Simulation summary

Task: estimate the PET-OMat-S (machine-learned potential) result for Ag7Au2 in No. 139 (remark: without LO-TO splitting).
Answer: highest-frequency Γ mode without LO–TO splitting 152 cm⁻¹